Computed values

An O atom (bonded to 2 Ga and 1 Zn; 2.79 Å from the defect) at an O vacancy (charge 0; the missing O was bonded to 1 Ga and 2 Zn; nearest metals Ga at 1.4 Å, Zn at 1.5 Å, Zn at 1.8 Å, Ga at 3.3 Å and Ga at 3.4 Å) in amorphous Ga-Zn mixed oxide with a molar Ga-to-Zn ratio of 1:1 was studied in HSE06 on r²SCAN geometries (remark: such values missed their lab check; a learned potential made the glass), where its C_Q(¹⁷O) equals 3.17 MHz.